{"compound": "InGaZnO₄ (amorphous, quench rate = 270 K/ps)", "system": "Ga atom (bonded to 4 O; 3.18 Å from the defect) at interstitial H (charge +1; as a hydroxyl; nearest metals Zn at 2.6 Å, Ga at 2.7 Å, In at 2.7 Å, Zn at 2.7 Å and Zn at 2.8 Å)", "method": "LAK on r2SCAN geometries", "remark": "such values missed their lab check; a learned potential made the glass", "gallium-71 quadrupolar coupling C_Q [MHz]": -6.7}